Q: What does r2SCAN with half a core hole give for an O atom (neighbours Zn at 1.98 Å (which has 5 O), In at 2.19 Å (5 O), In at 2.24 Å (6 O), In at 2.37 Å (6 O); 2.38 Å from the defect) at an O vacancy (charge +2; the missing O was bonded to 2 In and 1 Zn; nearest metals In at 2.1 Å, Zn at 2.2 Å, In at 2.6 Å, In at 3.3 Å and In at 3.4 Å) in amorphous InGaZnO_x (In/Ga/Zn molar ratio 10/1/1) (remark: such values missed their lab check; a learned potential made the glass)?
A: The O K-edge XAS onset shift vs. the same atom in the defect-free structure is 0.13 eV and the ΔE$_{centroid}$ (O K-edge XAS, relative to the same atom without the defect) is -0.26 eV.

Task: estimate the r2SCAN with a full core hole result for an O atom (neighbours Zn at 1.94 Å (which has 4 O), In at 2.01 Å (5 O), In at 2.10 Å (6 O), Zn at 2.19 Å (4 O); 2.2 Å from the defect) at an O vacancy (charge +2; the missing O was bonded to 2 In, 1 Ga and 1 Zn; nearest metals Zn at 2.1 Å, In at 2.4 Å, Ga at 2.5 Å, In at 2.7 Å and Zn at 3.3 Å) in amorphous InGaZnO_x (In/Ga/Zn molar ratio 3/1/1) (remark: such values missed their lab check; a learned potential made the glass; includes a lasting rearrangement of the glass).
Answer: O K-edge XAS onset shift vs. the same atom in the defect-free structure 0.20 eV and ΔE$_{centroid}$ (O K-edge XAS, relative to the same atom without the defect) -0.02 eV

Q: What does LAK with a full core hole on r2SCAN geometries give for an O atom (of a hydroxyl; neighbours In at 2.16 Å (which has 6 O), Zn at 2.16 Å (5 O), Zn at 2.18 Å (5 O); H at 0.966 Å; 0.97 Å from the defect) at interstitial H (charge +1; as a hydroxyl; nearest metals Zn at 2.6 Å, Zn at 2.6 Å, In at 2.6 Å, Zn at 2.8 Å and Zn at 2.8 Å) in amorphous In-Ga-Zn oxide (In:Ga:Zn = 5:1:6) (remark: such values missed their lab check; a learned potential made the glass; includes a lasting rearrangement of the glass)?
A: The O K-edge XAS onset shift vs. the same atom in the defect-free structure is 1.28 eV and the ΔE$_{centroid}$ (O K-edge XAS, relative to the same atom without the defect) is 0.83 eV.

Task: estimate the LAK with a full core hole on r2SCAN geometries result for an O atom (of a hydroxyl; neighbours Zn at 1.95 Å (which has 4 O), Zn at 2.07 Å (4 O), In at 2.35 Å (6 O); H at 0.969 Å; 0.97 Å from the defect) at interstitial H (charge +1; as a hydroxyl; nearest metals Zn at 2.4 Å, Zn at 2.5 Å, In at 2.7 Å, Ga at 3.5 Å and In at 3.6 Å) in underdense amorphous InGaZnO$_4$ of density 5.24 g/cm³ (remark: such values missed their lab check; a learned potential made the glass).
Answer: O K-edge XAS onset shift vs. the same atom in the defect-free structure 1.68 eV and ΔE$_{centroid}$ (O K-edge XAS, relative to the same atom without the defect) 0.53 eV